F<sub>8</sub>Ga<sub>2</sub>Ti [C2/m] was studied in PBEsol, where its formation enthalpy equals -2.8 eV/atom.

Within r2SCAN, Cu<sub>2</sub>MoTi<sub>3</sub> [P-3m1] is found to have a formation enthalpy of -0.1 eV/atom.

CoMn<sub>6</sub>Ni<sub>3</sub> [P4mm] was studied in PBEsol (remark: doubtful), where its formation enthalpy equals 0.0 eV/atom.

Within r2SCAN, Ca<sub>2</sub>Se<sub>4</sub>Sn [Cmmm] is found to have a formation enthalpy of -1.5 eV/atom.